First-principles data

TiN(001)–monoclinic HfO2(010)–TiN(001) sandwich structure, O atom (bonded to 3 Hf at 2.10 to 2.21 Å and 1 Ti at 2.23 Å; 2.1 Å into the monoclinic HfO2(010) from the electrode's outer plane) in a stack; PBEsol ΔSCF on r2SCAN geometries (remark: atoms' shifts narrowly missed their lab check; one small model of the interface; the stack has a lower, rebuilt form; the oxide's binding energies are probably too high); O 1s binding energy relative to the Fermi level, calibrated to one measured line: 531.55 eV
layered hexagonal (held flat) GaN with Zn on 18.8% of the cation sites and compensating vacancies on 6.25% of the N sites, stress-free, one quasi-random Ga39Zn9N45 cell; DFT-r2SCAN (remark: not checked against measurements); a-axis length: 3.355 Å; c: 4.631 Å
TaAs (space group I41md), freestanding (100) thin film (t = 1.72 nm), at 300 K, for charge transport in the [001] direction in a slab of 10 atomic planes; RPBE on rescaled r2SCAN geometries (remark: not checked against measurements; very sensitive to the Fermi level); ballistic conductance per width G/W at -0.2 eV relative to the Fermi level: 2.61 G₀/nm; ballistic conductance per width G/W at -0.1 eV relative to the Fermi level: 2.37 G₀/nm; ballistic conductance per width G/W at +0.1 eV relative to the Fermi level: 2.14 G₀/nm; ballistic conductance per width G/W at +0.2 eV relative to the Fermi level: 3.47 G₀/nm
tetragonal perovskite BaTiO3, point defect Cr(Ba); r2SCAN with HSE06 band edges (remark: the perfect host is probably unstable at 0 K; less sure for a partly filled d or f shell; the host's gap is unsure; this method missed its lab check); E(+4/+3) - E_VBM: 0.54 eV; E_CBM - E(+4/+3): 2.77 eV; E(+3/+1) - E_VBM: 1.66 eV; E_CBM - E(+3/+1): 1.65 eV; E(+1/0) - E_VBM: 2.40 eV; E_CBM - E(+1/0): 0.91 eV
Si(CH3)2(N(CH3)2) adsorbed on Mo(110); rev-vdW-DF2; nearest surface Mo distance from adsorbate N: 2.29 Å; nearest surface Mo distance from adsorbate Si: 2.58 Å; nearest surface Mo distance from adsorbate C: 2.69 Å; longest C-N bond length in the adsorbate: 1.48 Å; N–Si bond length in the adsorbate: 1.86 Å; longest Si-C bond length in the adsorbate: 1.92 Å
the aqueous cleavage of the Zr-N bond of Zr(OH)3-NHZr(OH)3 (a cluster model of the oxidised surface of a nitride of Zr) by HF with H3O⁺, 3 further explicit waters, etchant at 1 mol/L, its parts already together, a path on which the metal first binds the new group; ωB97M-V/SMD//B3LYP-D4 (remark: this method missed its lab check; includes the metal's uptake of water; the metal may hold too few waters; forms with a further bridge, which can be much lower, were left out); ΔGRC relative to isolated reactants (T = 25 °C): -181.8 kJ/mol; ΔG‡(TS1) vs. separated reactants (Zr–F formation, 25 °C): -172.1 kJ/mol; ΔG(INT) relative to isolated reactants (bond unbroken, new metal-bound group other than H₂O, T = 25 °C): -227.4 kJ/mol; ΔGPC relative to isolated reactants (T = 25 °C): -288.4 kJ/mol
non-crystalline HfO2 layer over a non-crystalline InGaZnO4 underlayer, O atom (bonded to 3 In at 2.08 to 2.29 Å; 2.6 Å from the defect's centre; 4.2 Å into the amorphous InGaZnO4 from the interface) at an O vacancy (charge 0; 5.2 Å into the amorphous InGaZnO4 from the interface) in a stack; DFT-HSE06 (remark: one small model of the interface); ground-state IAO charge of O: -0.84 e
V (space group Im-3m), 1/2⟨111⟩ dislocation with its line perpendicular to the Burgers vector, Burgers vector b = 1/2⟨111⟩, line direction ξ = ⟨112⟩, glide on (110), dipole supercell, d_core–core = 22 Å; RPBE on PBEsol geometries (remark: not checked against measurements); E/L (core + elastic): 0.556 eV/Å
amorphous oxide of Ga and Zn in the atomic ratio 2:1, Ga atom (bonded to 4 O; 3.82 Å from the defect) at interstitial H (charge -1; as a hydroxyl; nearest metals Ga at 2.4 Å, Zn at 2.4 Å, Ga at 2.7 Å, Ga at 2.9 Å and Ga at 2.9 Å); HSE06 on r2SCAN geometries (remark: such values missed their lab check; a learned potential made the glass; metals trap two of the electrons, and in HSE06 such forms are almost never as stable as charge +1; includes a lasting rearrangement of the glass); nuclear quadrupole coupling constant C_Q of ⁷¹Ga: 16.5 MHz
*COOH → *COH + *O over Ni(111); optB88-vdW//rev-vdW-DF2 (remark: not checked against measurements); ΔE of reaction with adsorbates at infinite separation: -0.23 eV
gas-phase fragmentation of precursor ion MoO(NH2)2⁺ to product ion MoO(NH2)⁺ and neutral NH2; ωB97M-V//ωB97X-D3(BJ) (remark: not checked against measurements); E_diss at 0 K: 4.11 eV
amorphous oxide of In and Zn in the atomic ratio 1:5, Zn atom (bonded to 4 O; 3.52 Å from the defect) at an O vacancy holding one H (charge +1; as H on metal; the missing O was bonded to 4 Zn; nearest metals Zn at 1.8 Å, Zn at 1.8 Å, Zn at 2.4 Å, Zn at 2.9 Å and Zn at 3.1 Å); HSE06 on r2SCAN geometries (remark: such values missed their lab check; a learned potential made the glass); ⁶⁷Zn quadrupole coupling C_Q (eQV_zz/h): -14.6 MHz